First-principles data

Within DFT-HSE06, the tin–hydrogen complex (Sn<sub>Si</sub>–H<sub>i</sub>) in Si (charge 0, spin 1/2, about C3v symmetry, nucleus: Si with 4 Si at 2.35 to 2.36 Å, 6.02 Å from the atom with the most spin, mean of 3 alike) (remark: this charge is never the stable one; sensitive to the k-mesh; rough, as it's sensitive to the k-mesh; the isotropic part lacks core polarization) is found to have a ²⁹Si a<sub>iso</sub> of -6.99 MHz and an axial component b of the ²⁹Si hyperfine tensor (A∥ = a + 2b) of -1.57 MHz.
The fluorine–vacancy complex (F<sub>C</sub>–Va<sub>Si</sub>) in 4H-SiC in P6<sub>3</sub>mc (4H polytype, charge +1, spin 1, on the hexagonal site of Si and the quasi-cubic site of C, about Cs symmetry, nucleus: Si with 4 C at 1.83 to 1.90 Å, 1.83 Å from the atom with the most spin, mean of 2 alike, the higher in isotropic coupling's size of 2 such) was studied in PBEsol on HSE06 geometries (remark: the isotropic part lacks core polarization), where its ²⁹Si a<sub>iso</sub> equals 8.12 MHz and its axial component b of the ²⁹Si hyperfine tensor (A∥ = a + 2b) equals -0.42 MHz.
A zirconium atom occupying a silicon lattice site in β-Si<sub>3</sub>N<sub>4</sub> (charge -1, spin 1/2, about Cs symmetry, nucleus: Si with 4 N at 1.67 to 1.74 Å, 3.25 Å from the atom with the most spin) was studied in r2SCAN on HSE06 geometries (remark: the isotropic part lacks core polarization), where its ²⁹Si a<sub>iso</sub> equals -20.1 MHz and its axial component b of the ²⁹Si hyperfine tensor (A∥ = a + 2b) equals -1.33 MHz.
Within PBEsol on HSE06 geometries, the aluminum–hydrogen complex (Al<sub>Si</sub>–H<sub>i</sub>) in low quartz (SiO<sub>2</sub>) (charge +1, spin 1/2, about C1 symmetry, nucleus: Si with 4 O at 1.59 to 1.67 Å, 1.67 Å from the atom with the most spin) (remark: HSE06, which gave the structure, may spread the hole too far; the isotropic part lacks core polarization) is found to have a ²⁹Si a<sub>iso</sub> of 17.4 MHz and an axial component b of the ²⁹Si hyperfine tensor (A∥ = a + 2b) of -0.29 MHz.